Computed values

- non-crystalline In-Zn oxide of metal composition In:Zn = 2:1, In atom (bonded to 6 O; 3.32 Å from the defect) at interstitial H (charge -1; as H on metal; nearest metals Zn at 2.0 Å, In at 2.0 Å, Zn at 2.0 Å, Zn at 2.3 Å and Zn at 3.1 Å): HSE06 on r2SCAN geometries (remark: such values missed their lab check, which had only other elements; a learned potential made the glass; it may ionize in a larger cell; usually not the lowest form at this charge) quadrupole coupling C_Q of ¹¹⁵In -109 MHz